DFT results

Si(100)-(2×1), with one Cl on each dimer atom, surface Si atom (bonded to Cl and 2 Si, and to O of the adsorbate; 1.9 Å below the adsorbate-free surface's top heavy atom) beside reacted MeCHO (inserted into a surface Si-Si bond), coverage 0.85 per nm² | r²SCAN+rVV10 (remark: other products may be lower) | internuclear distance of the silicon-chlorine bond: 2.05 Å | shortest Si-Si bond distance: 2.33 Å | d$_{max}$(Si–Si): 2.36 Å | Si(surface)-O(adsorbate) bond distance: 1.64 Å